{"compound": "PaCrAl", "space_group": "C2/m", "method": "DFT (r2SCAN)", "absorption of a small sphere in water (400 to 700 nm) [μm²/μm³]": 11, "absorption of a small sphere in water (700 to 1350 nm) [μm²/μm³]": 3.6}
{"compound": "BaCu2Al3", "space_group": "Cmcm", "method": "DFT (r2SCAN)", "bulk modulus [GPa]": 75}
{"compound": "CeIr5", "space_group": "P6/mmm", "method": "DFT (r2SCAN)", "mean Bader charge (Ce) [e]": 1.73, "mean Bader charge (Ir) [e]": -0.35}
{"compound": "Mg4PdBi", "space_group": "C2/c", "method": "DFT (r2SCAN)", "states at the Fermi level [per eV per atom]": 0.32}